First-principles data

Calculations on CrGaO3 in R-3 with r²SCAN+U yield a net magnetization of 0.0 μB per atom.